When orthorhombic ScCa2O3 (space group Immm) is calculated with r2SCAN, the wavelength of the dip in R(λ) is 410 nm and the R at the reflectance dip is 2 %.
When orthorhombic Hf2Si (space group Pnma) is calculated with r2SCAN, the bare intraband plasma frequency ħω_p is 3.25 eV, the lowest bare plasma energy over all polarisations is 3.05 eV, the lowest plasmon excitation energy is 17.67 eV, the opaque-surface solar absorptance α_sol is 43 %, the visible transmittance T_vis at a film thickness of 10 nm is 19 % and the hyperbolic bandwidth is 0.00 eV.
We ran r2SCAN on Er6Zn23 (space group Fm-3m) and found that its average QTAIM charge of Er is 1.37 e and its average QTAIM charge of Zn is -0.35 e.
We ran r2SCAN on TiCrRhZn (space group F-43m) and found that its wavelength of the dip in R(λ) is 450 nm and its R at the reflectance dip is 48 %.